DFT results

When tantalum ruthenium germanide (Ta$_4$Ru$_5$Ge) (P4/mmm, No. 123) is calculated with r²SCAN, the formation energy is -0.34 eV/atom. When Na2EuInSb2 (Pmc21) is calculated with r²SCAN+rVV10, the formation energy is -0.66 eV/atom.